At the r²SCAN level, Nb substituting for Ta in TaFeGe in P63mc (1 in 12) shows a lattice constant a of 4.127 Å, a lattice constant c of 5.986 Å, a mean distance from the doped site to its 14 nearest neighbours of 2.859 Å and a change in volume per atom of 0.127 %. According to r²SCAN, Ge incorporated on the As sublattice (site 1 of 3) in Al5As3Sb2 in R3m (1-in-21 replacement) has a lattice constant a of 4.144 Å, a lattice constant c of 51.24 Å, a mean distance from the doped site to its 4 nearest neighbours of 2.451 Å and a change in volume per atom of -0.051 %. According to r²SCAN, In5MgSe8 in I-4m2 has a lattice constant a of 8.092 Å and a lattice constant c of 11.45 Å. At the GGA-PBEsol level, In incorporated on the Sn sublattice in BaSnO3 (barium stannate) in P4/mmm (16.7% In doping, -3% biaxial strain in the (001) plane) shows a lattice constant a of 4.001 Å, a lattice constant c of 4.254 Å, a mean distance from the doped site to its 6 nearest neighbours of 2.100 Å and a change in volume per atom of 1.130 %. According to r²SCAN, V substituting for Ni in L12 MnNi3 in Pm-3m (1 in 24) (remark: doubtful) has a lattice constant a of 3.557 Å, a mean distance from the doped site to its 12 nearest neighbours of 2.537 Å and a change in volume per atom of 0.746 %. At the r²SCAN level, Ba2CaFeO6 in Fm-3m shows a lattice constant a of 8.226 Å. At the r²SCAN level, Ni incorporated on the Zn sublattice (next to 4 Ag and 8 Zn) in Ag4Zn5 in I4/mmm (1-in-15 replacement) shows a lattice constant a of 8.241 Å, a lattice constant c of 4.045 Å, a mean distance from the doped site to its 12 nearest neighbours of 2.688 Å and a change in volume per atom of -1.099 %. According to r²SCAN, In incorporated on the Zn sublattice in Hg2MgSe5Zn2 in I-4m2 (1-in-10 replacement) has a lattice constant a of 4.196 Å, a lattice constant c of 30.05 Å, a mean distance from the doped site to its 4 nearest neighbours of 2.634 Å and a change in volume per atom of 1.732 %.